At the ωB97M-V/SMD//B3LYP-D4 level, the intermediate in the aqueous cleavage of the Si-Cl bond of Si(OSiH3)3-Cl (a cluster model of SiO2 with leftover Cl) by water (helped by HF) (3 further explicit waters, etchant at 1 mol/L, associative path; at this point: adduct) shows a WBI of the Si–Cl bond to the leaving group of 0.53, an IAO charge on the central Si atom of 1.79 e and an IAO charge on the leaving Cl of -0.54 e.